Simulation summary

With RPBE + defect scattering theory, we obtain for W_Nb in Nb (Im-3m) a residual resistivity in the dilute limit of 0.411 μΩ cm per at.%.